Task: estimate the r2SCAN result for lithium calcium silicide (LiCaSi) in Immm.
Answer: largest atomic moment 0.08 μB, magnetisation 0.07 T, size of the spin polarisation at Fermi level 31 % and lead of parallel spins over the best other order 22 meV per magnetic atom

Task: estimate the r2SCAN result for CaMn2As2 in P-3m1.
Answer: largest atomic moment 4.05 μB, magnetisation 0.00 T and lead of parallel spins over the best other order -329 meV per magnetic atom

Task: estimate the r2SCAN result for the Zr-Ir compound Zr3Ir in I-42m.
Answer: largest atomic moment 0.14 μB, magnetisation 0.03 T, size of the spin polarisation at Fermi level 8 % and lead of parallel spins over the best other order 5 meV per magnetic atom

Task: estimate the r2SCAN result for NaCaNi2O4 in P2/m (remark: the magnetic order is undecided).
Answer: largest atomic moment 1.51 μB, magnetisation 0.42 T, size of the spin polarisation at Fermi level 100 % and lead of parallel spins over the best other order 4 meV per magnetic atom